Calculated properties

formula & case & functional & remark & result \\
\hline
anatase TiO$_2$ co-doped with 1 Mg substituting for Ti and 2 interstitial H per 16 formula units & space group P1, fully optimized lattice, most stable atomic arrangement found, axes referred to ideal anatase with a ≤ b & LDA & not checked against measurements & lattice constant a 3.734 Å; lattice constant b 3.739 Å; lattice constant c 9.527 Å; volume per formula unit 33.25 Å³; largest deviation of a cell angle from 90° 0.2 degrees \\
gas-phase reaction Sn(acac)2 + H2O → Sn(OH)(acac) + Hacac & acac: acetylacetonato & PBE0-D3(BJ) & not checked against measurements; the barrier from the reactants' complex may be much higher & activation enthalpy at 298 K (one step, from separated reactants) 57.9 kJ/mol; activation entropy at 298 K and 1 bar (one step, from separated reactants) -143 J/(mol K) \\
elemental silicon (Si) & W interstitial defect ($\mathrm{W_{i}}$), charge +1, spin 1/2, about C3v symmetry, nucleus: Si with 4 Si at 2.35 to 2.36 Å, 6.09 Å from the atom with the most spin, mean of 6 alike & HSE06 & sensitive to the k-mesh & net spin on the atom (in its Voronoi cell) 0.004 electrons; net p spin on the atom (in its PAW sphere) 0.002 electrons \\
amorphous SiO$_2$ with 4.1 OH/nm² & reaction O-[C8H11O2Si]* + MoCl5 → O-MoCl4* + [C8H11O2Si]Cl at a full inhibitor layer of trimethoxy(phenyl)silane (bound by SiPh(OMe)3 + H* → SiC8H11O2* + CH4O; 2.1 per nm²), less one molecule per cell,, lateral cell area: 1.45 nm² & rev-vdW-DF2//r2SCAN+rVV10 & not checked against measurements; one patch of a glass that a learned potential made; the reference layer relaxed to a lower form; the slab has a lower form & transition-state energy (relative to the separated reactants) 1.37 eV; activation barrier (from the adsorbed state) 2.36 eV; reaction energy (from the separated reactants to the adsorbed products) 0.11 eV; reaction energy (from the separated reactants to the separated products) 0.41 eV \\
SiH$_3$N(CH$_3$)$_2$* → N(CH$_3$)$_2$* + SiH$_3$* on Ni/Si-terminated NiSi(111) with 2.6 Si/nm² preadsorbed & simulation cell of 1.16 nm² in the surface plane & optB88-vdW//rev-vdW-DF2 & the same calculation in rev-vdW-DF2 missed its lab check on clean surfaces' barriers & activation barrier from the adsorbed reactant 0.40 eV; energy of the transition state relative to the gas-phase reactant -0.54 eV; energy of the transition state less that on the clean surface, both relative to the gas 0.74 eV \\
SiC adsorbed on the Si-terminated CoSi$_2$(111) surface & - & rev-vdW-DF2 & this method missed its lab check & formation energy (against CH4(g), SiH4(g) and H2(g)) 2.08 eV \\
m-zirconium oxide & C interstitial defect ($\mathrm{C_{i}}$), charge -1, spin 1/2, about C1 symmetry, nucleus: O with 1 C at 1.40 Å and 3 Zr at 2.12 to 2.34 Å, 1.4 Å from the atom with the most spin & r2SCAN on HSE06 geometries & this charge is never the stable one & quadrupole coupling eQVzz/h of ¹⁷O -4.66 MHz; net spin on the atom (in its Voronoi cell) 0.136 electrons \\
non-crystalline In–Ga–Zn oxide with [In]:[Ga]:[Zn] = 1:2:1 & In atom (neighbours O at 2.13, 2.13, 2.21, 2.21, 2.27 and 2.32 Å; nearest metal Ga at 3.04 Å; 3.41 Å from the defect) at an O vacancy (charge +1; the missing O was bonded to 1 In, 1 Ga and 1 Zn; nearest metals Ga at 1.9 Å, Zn at 2.0 Å, In at 2.6 Å, In at 3.1 Å and Ga at 3.4 Å) & LAK on r2SCAN geometries & a learned potential made the glass; this form is never the stable one in HSE06 & net s spin on the atom (in its PAW sphere) 0.002 electrons; net p spin on the atom (in its PAW sphere) -0.001 electrons; net d spin on the atom (in its PAW sphere) 0.000 electrons \\
Zn/Mo co-substituted wurtzite AlN with cation-site fractions of 6.25% Zn and 2.08% Mo & σ = 0, single SQS configuration, Al$_{44}$Zn$_3$MoN$_{48}$ & LDA & - & static permittivity perpendicular to c (at fixed strain) 8.74; static permittivity along c (at fixed strain) 10.93 \\
N dangling bond (backed by two Si) with added H near the interface of SiO2 on Si3N4 & 6.6 angstroms inside the Si$_3$N$_4$ (amorphous) from interface 2 & r2SCAN & one site in one model; shallow levels aren't counted; a lower structure may be missing & stable charge across the gap of amorphous Si3N4 0.00 e \\
cubic yttrium(III) oxide & Si replacing Y ($\mathrm{Si_{Y}}$), ground-state configuration in each charge state & HSE06 & not checked against measurements & relaxation volume (charge +2, Fermi level at the valence band top) -9.3 Å³; relaxation volume (charge +2, Fermi level at the conduction band bottom) 0.0 Å³ \\
single Cu adatom on the Ta(110) surface alloy with 25 at.% Mo in the outermost layer & - & r2SCAN+rVV10 & not checked against measurements; the program warned about an electronic state; the added element's arrangement is assumed & hopping diffusion barrier in the easiest direction 0.414 eV \\